Calculated properties

1. CaAcTeI3 in P21/m: r2SCAN+rVV10 calculated density 5.41 g/cm³, formation energy ΔE_cp relative to the most competing phases 27 meV/atom, cohesive energy E_c 4.00 eV per atom
2. Ra2ScAlO5 in Imma: r2SCAN meta-GGA calculated density 7.15 g/cm³, cohesive energy E_c 6.01 eV per atom
3. γ0-Li2MgSiO4: r2SCAN meta-GGA calculated density 2.59 g/cm³, formation energy ΔE_cp relative to the most competing phases -20 meV/atom, cohesive energy E_c 5.43 eV per atom
4. trigonal PbO2 in P-3m1: r2SCAN meta-GGA calculated density 8.73 g/cm³, formation energy ΔE_cp relative to the most competing phases 148 meV/atom, cohesive energy E_c 3.65 eV per atom; vs lab value: PbO2 (P42/mnm): cohesive energy 3.34 eV per atom (heats of formation); PbO2 (plattnerite, P42/mnm): density 9.64 g/cm³